PBE+D3(BJ) predicts that a sheet of ZnSnBr6 has an ionisation energy of 6.80 eV.